{"formula": "Cl₄HgLi₂ (100)", "sg": "Fd3̄m", "xc": "HSE06, as a correction to r²SCAN+rVV10", "remark": "about 0.5 eV more on a face of like energy", "HSE06-calculated ionization energy (IE) [eV]": 8.18, "electron affinity χ of the lowest-energy surface calculated with HSE06 [eV]": 4.41}
{"formula": "CaSnF6", "sg": "R-3", "case": "(01-12) surface, against: CdTe", "xc": "HSE06, as a correction to r²SCAN+rVV10", "HSE06-calculated ionization energy (IE) [eV]": 11.83, "HSE06 electron affinity [eV]": 3.95}
{"formula": "AlGaNdO₆Tb (1̄12)", "sg": "P1̄", "case": "against: GaN", "xc": "HSE06, as a correction to r²SCAN", "remark": "4f levels left out", "HSE06-calculated ionization energy (IE) [eV]": 7.92, "HSE06 electron affinity [eV]": 1.09}
{"formula": "KBaBi(BO3)2", "sg": "C2/m", "case": "(001) surface, against: Si", "xc": "HSE06, as a correction to r²SCAN+rVV10", "HSE06-calculated ionization energy (IE) [eV]": 4.64, "HSE06 electron affinity [eV]": 0.37}
{"formula": "BrCl₄Cs₃Tb₂Te₂ (010)", "sg": "Pmmn", "case": "against: Si", "xc": "HSE06, as a correction to r²SCAN+rVV10", "remark": "4f levels left out", "HSE06-calculated ionization energy (IE) [eV]": 5.07, "HSE06 electron affinity [eV]": 2.39}
{"formula": "I₂Na₂SrTe (110)", "sg": "Ibam", "case": "against: InP", "xc": "HSE06, as a correction to r²SCAN+rVV10", "HSE06-calculated ionization energy (IE) [eV]": 5.26, "HSE06 electron affinity [eV]": 1.64}
{"formula": "wurtzite beryllium telluride (101̄0)", "case": "against: CdTe", "xc": "HSE06, as a correction to r²SCAN", "HSE06-calculated ionization energy (IE) [eV]": 5.56, "HSE06 electron affinity [eV]": 2.65}
{"formula": "B₄C₄Li₂Mg (100)", "sg": "P2/c", "xc": "HSE06, as a correction to r²SCAN+rVV10", "HSE06-calculated ionization energy (IE) [eV]": 1.45, "HSE06 electron affinity [eV]": -0.46}
{"formula": "Cs₂MgO₂ (010)", "sg": "Ibam", "xc": "HSE06, as a correction to r²SCAN", "HSE06-calculated ionization energy (IE) [eV]": 2.42, "HSE06 electron affinity [eV]": -0.86}
{"formula": "Cs₂Li₄NaSbTe₂ (001)", "sg": "P4/nmm", "xc": "HSE06, as a correction to r²SCAN+rVV10", "HSE06-calculated ionization energy (IE) [eV]": 1.30, "electron affinity χ of the lowest-energy surface calculated with HSE06 [eV]": -0.44}
{"formula": "F₆SnSr (112̄0)", "sg": "P3̄1c", "case": "against: CdTe", "xc": "HSE06, as a correction to r²SCAN+rVV10", "remark": "about 0.5 eV less on a face of like energy", "HSE06-calculated ionization energy (IE) [eV]": 11.77, "HSE06 electron affinity [eV]": 3.96}
{"formula": "LaSc(BO3)2", "sg": "R-3", "case": "(01-12) surface, against: SiC", "xc": "HSE06, as a correction to r²SCAN", "HSE06-calculated ionization energy (IE) [eV]": 8.68, "HSE06 electron affinity [eV]": 2.03}
{"formula": "Cs₂Cu₂GeO₆Ti (102̄)", "sg": "P2₁/m", "xc": "HSE06, as a correction to r²SCAN+rVV10", "remark": "about 0.3 eV more on a face of like energy", "HSE06-calculated ionization energy (IE) [eV]": 5.05, "electron affinity χ of the lowest-energy surface calculated with HSE06 [eV]": 1.52}
{"formula": "potassium hexafluoroaurate(V)", "sg": "R3̄", "case": "(112̄0) face", "xc": "HSE06, with the vacuum from r²SCAN+rVV10", "HSE06-calculated ionization energy (IE) [eV]": 10.76, "electron affinity χ of the lowest-energy surface calculated with HSE06 [eV]": 6.35}
{"formula": "lithium permanganate (001)", "sg": "C2/m", "xc": "HSE06, as a correction to r²SCAN+rVV10", "HSE06-calculated ionization energy (IE) [eV]": 9.49, "electron affinity χ of the lowest-energy surface calculated with HSE06 [eV]": 6.76}
{"formula": "wurtz-stannite CdLi₂S₄Sn (110)", "xc": "HSE06, as a correction to r²SCAN+rVV10", "HSE06-calculated ionization energy (IE) [eV]": 6.58, "HSE06 electron affinity [eV]": 3.38}